Ag2ZnSiO4 (Pc), (010) slab by r2SCAN -> valence band maximum below the vacuum level 5.68 eV
aragonite-type praseodymium orthoborate, (101) slab by r2SCAN (remark: 4f levels left out) -> valence band maximum below the vacuum level 5.65 eV
Cs2NaBiCl6 (Fm-3m), (110) surface by r2SCAN+rVV10 -> valence band maximum below the vacuum level 6.67 eV
Ba4InTaO8 (Cmmm), (010) surface by r2SCAN -> valence band maximum below the vacuum level 3.64 eV
Ca3Ga2O6 (I4/mmm), (101) slab by r2SCAN+rVV10 -> valence band maximum below the vacuum level 5.42 eV
Pb2TeO5 (C2/c), (100) slab by r2SCAN -> valence band maximum below the vacuum level 5.94 eV
NbMo2O6 (P42/mnm), (110) surface by r2SCAN -> valence band maximum below the vacuum level 5.24 eV
Bi2WO6 (bismuth tungsten oxide) (C2/m), (20-1) slab by r2SCAN -> valence band maximum below the vacuum level 6.77 eV
Sr3InIrO6 (R-3c), (11-20) surface by r2SCAN -> valence band maximum below the vacuum level 2.19 eV
CdTeO4 (cadmium tellurate) (Pbcn), (110) slab by r2SCAN -> valence band maximum below the vacuum level 7.48 eV
Mg2TiO4 (dimagnesium titanate) (P4122), (110) slab by r2SCAN -> valence band maximum below the vacuum level 6.24 eV
GaAsSe3 (Cmc21), (010) surface by r2SCAN+rVV10 -> valence band maximum below the vacuum level 5.39 eV
Lu3AlO6 (R-3), (21-31) surface by r2SCAN -> valence band maximum below the vacuum level 5.41 eV
MgGa2SnN4 (I-42m), (102) slab by r2SCAN -> valence band maximum below the vacuum level 5.06 eV
Ba2Cu2S3 (C2/m), (310) slab by r2SCAN -> valence band maximum below the vacuum level 3.48 eV
NaCuTe (P4/nmm), (001) slab by r2SCAN+rVV10 -> valence band maximum below the vacuum level 2.90 eV
Ba2FeO3Br (P4/nmm), (001) slab by r2SCAN+U+rVV10 -> valence band maximum below the vacuum level 6.85 eV
SrMgNi(PO4)2 (P-1), (01-1) surface by r2SCAN+U -> valence band maximum below the vacuum level 6.92 eV
MgZn2Te3 (Cmc21), (100) slab by r2SCAN+rVV10 -> valence band maximum below the vacuum level 5.84 eV
Ba2Cu2ThSe5 (C2/m), (10-1) slab by r2SCAN+rVV10 -> valence band maximum below the vacuum level 4.98 eV
Cu2CdSiSe4 (I-42m), (001) surface by r2SCAN+rVV10 -> valence band maximum below the vacuum level 4.99 eV
wurtzite lithium bromide, (10-10) slab by r2SCAN -> valence band maximum below the vacuum level 7.38 eV
Ca2ZnGe3 (P63/mmc), (11-28) slab by r2SCAN -> valence band maximum below the vacuum level 3.77 eV
thortveitite-type indium pyrosilicate, (110) slab by r2SCAN -> valence band maximum below the vacuum level 7.58 eV
SrGeTeO6 (P312), (2-1-12) slab by r2SCAN -> valence band maximum below the vacuum level 6.66 eV
Ba4BiS2 (Cmcm), (130) slab by r2SCAN -> valence band maximum below the vacuum level 2.40 eV
Mn3(BO3)2 (Pnnm), (011) surface by r2SCAN+U -> valence band maximum below the vacuum level 5.20 eV
BaAg2SiS4 (I-42m), (100) slab by r2SCAN+rVV10 -> valence band maximum below the vacuum level 5.21 eV
Tl2B12H12 (Fm-3), (111) surface by r2SCAN+rVV10 -> valence band maximum below the vacuum level 6.85 eV
BaTb2Te4 (Pnma), (100) surface by r2SCAN (remark: 4f levels left out) -> valence band maximum below the vacuum level 4.57 eV
La3AlO6 (Cmc21), (110) slab by r2SCAN -> valence band maximum below the vacuum level 4.77 eV
Tl2Se5 (C2/m), (110) slab by r2SCAN -> valence band maximum below the vacuum level 4.44 eV